DFT results

Crystal  Symmetry  Theory  Remark  Result
GaI2  Cm  r²SCAN+rVV10  -  lattice constant b 10.14 Å; c-axis lattice parameter 7.053 Å; crystallographic density Dx 4.407 g/cc; average nearest-neighbor distance ⟨dNN⟩ 2.647 Å; conventional unit cell angle β 125.1 °
orthorhombic NOCl  Pnma  rVV10  doubtful  lattice constant b 3.585 Å; average first-shell bond length around the Cl site 2.522 Å